First-principles data

formula	space group	functional	B_0 [GPa]
rhombohedral KAl3(SO4)2(OH)6	R-3m	revPBE	37